intermetallic Ca2Cu2In (space group Immm) by r2SCAN -> atomic volume 22 Å³/atom